{"formula": "Ru2Si", "sg": "Pnma, no. 62", "xc": "PBEsol", "lattice constant a [Å]": 5.237, "lattice parameter b [Å]": 3.994, "c-axis lattice parameter [Å]": 7.381, "calculated density [g/cc]": 9.904, "mean nearest-neighbour distance [Å]": 2.438, "smallest interatomic separation [Å]": 2.436, "experiment": "density = 9.749 g/cm³ (X-ray)"}
{"formula": "ordered Sn0.5Ge0.25Si0.25", "sg": "P3m1, no. 156", "case": "As atom occupying a Si lattice site (next to 4 Sn), 1/8 substitution", "xc": "r2SCAN", "lattice constant a [Å]": 4.293, "c-axis lattice parameter [Å]": 14.16, "average bond length at the dopant site (4 nearest neighbors) [Å]": 2.708, "atomic volume change ΔΩ/Ω_0 [%]": 0.913}
{"formula": "Ga4GeS8", "sg": "C2/m, no. 12", "xc": "PBE", "lattice constant a [Å]": 17.98, "lattice parameter b [Å]": 3.583, "c-axis lattice parameter [Å]": 12.87}
{"formula": "AlCsO2", "sg": "I4_1/amd, no. 141", "case": "with -1% equibiaxial strain applied parallel to (001)", "xc": "PBEsol", "lattice constant a [Å]": 5.685, "c-axis lattice parameter [Å]": 8.231}
{"formula": "Cu3LiI4", "sg": "P-43m, no. 215", "xc": "PBEsol", "lattice constant a [Å]": 6.026}
{"formula": "Nb2SrBa3O9", "sg": "P-3m1, no. 164", "xc": "PBE", "lattice constant a [Å]": 5.995, "c-axis lattice parameter [Å]": 7.759}
{"formula": "Al6Cu2NiCo", "sg": "P3m1, no. 156", "case": "Li atom occupying a Cu lattice site (next to 8 Al and 3 Co), 1/6 substitution", "xc": "PBEsol", "lattice constant a [Å]": 4.048, "c-axis lattice parameter [Å]": 9.842, "average bond length at the dopant site (11 nearest neighbors) [Å]": 2.585, "atomic volume change ΔΩ/Ω_0 [%]": 0.579}
{"formula": "trigonal Te", "sg": "P3121", "xc": "PBE+D3(BJ)", "remark": "doubtful: the k-mesh, or the interpolation on it, may be too coarse", "lattice constant a [Å]": 4.374, "c-axis lattice parameter [Å]": 5.935, "experiment": "a = 4.45, c = 5.92 Å (hexagonal)"}
{"formula": "Hg2SSe", "sg": "P63mc", "xc": "PBE", "lattice constant a [Å]": 4.336, "c-axis lattice parameter [Å]": 14.20, "calculated density [g/cc]": 7.361, "mean nearest-neighbour distance [Å]": 2.630, "smallest interatomic separation [Å]": 2.601}
{"formula": "SnGe2SiO8", "sg": "Imm2, no. 44", "xc": "r2SCAN", "lattice constant a [Å]": 6.238, "lattice parameter b [Å]": 6.356, "c-axis lattice parameter [Å]": 5.835}
{"formula": "Au5CoSn6", "sg": "P-3m1", "xc": "PBEsol", "lattice constant a [Å]": 4.231, "c-axis lattice parameter [Å]": 16.45}
{"formula": "Al4NiCo2Pt", "sg": "P4/mmm, no. 123", "xc": "PBE", "lattice constant a [Å]": 2.834, "c-axis lattice parameter [Å]": 12.45, "calculated density [g/cc]": 7.964, "mean nearest-neighbour distance [Å]": 2.509, "mean Pt–neighbor distance (14 nearest neighbors) [Å]": 2.819}
{"formula": "Al2GaInN4", "sg": "P-42m, no. 111", "case": "Zn atom occupying a Ga lattice site, biaxial ε_∥ = +1% on (001), doping level 1/4", "xc": "PBEsol", "lattice constant a [Å]": 4.607, "c-axis lattice parameter [Å]": 4.516, "average bond length at the dopant site (4 nearest neighbors) [Å]": 2.043, "atomic volume change ΔΩ/Ω_0 [%]": 0.540}
{"formula": "rock-salt ScN", "sg": "Fm-3m, no. 225", "xc": "PBEsol", "lattice constant a [Å]": 4.473, "calculated density [g/cc]": 4.378, "mean nearest-neighbour distance [Å]": 2.236, "mean Sc–neighbor distance (6 nearest neighbors) [Å]": 2.236, "experiment": "a = 4.502 Å (rocksalt), density = 4.34 g/cm³ (NaCl type, 298 K)"}
{"formula": "Ta3Sb", "sg": "Pm-3n", "xc": "PBE", "lattice constant a [Å]": 5.300, "experiment": "a = 5.26 Å (A15)"}
{"formula": "ordered Ga0.4Al0.6Sb", "sg": "Imm2, no. 44", "xc": "r2SCAN", "lattice constant a [Å]": 4.363, "lattice parameter b [Å]": 21.80, "c-axis lattice parameter [Å]": 6.158, "calculated density [g/cc]": 4.702, "mean nearest-neighbour distance [Å]": 2.664, "mean Ga–neighbor distance (4 nearest neighbors) [Å]": 2.662}